## YAgSi (space group P63/mmc)
PBEsol results
remark: without LO-TO splitting
top zone-centre optical mode: 312 cm-1

## GaAg2Ca3 (space group P4/mmm, tetragonal)
WC results
calculated electronic band gap: 0.00 eV

## Ni4Pt7 (space group P-1, triclinic), (010)-plane biaxial strain: +1%
PBEsol+DMFT results
largest long-lived d-shell local moment in the paramagnetic state: 0.408 Bohr magnetons
maximum instantaneous local moment of a d shell: 1.059 Bohr magnetons
quasi-particle mass in units of the bare band mass: 1.638

## Ga2Y3Mg (space group P4/mmm, tetragonal)
r2SCAN results
ΔEf: -0.50 eV atom⁻¹

## SnCd2GeAs4 (space group C2, monoclinic)
r2SCAN results
density: 5.534 g/cm³
average nearest-neighbor distance: 2.523 Å

## AlCo3Fe2 (space group C2/m, monoclinic)
PBEsol results
net magnetization: 1.55 μB per atom

## CaCr2In4 (space group I4/mmm)
LDA results
remark: not the ground state
net magnetization: 0.94 μB per atom

## LiAlSiGeO6 (space group P2), +1% biaxial strain in the (010) plane, other dimensions held
evGW0@r2SCAN results
calculated lowest direct bandgap: 8.054 eV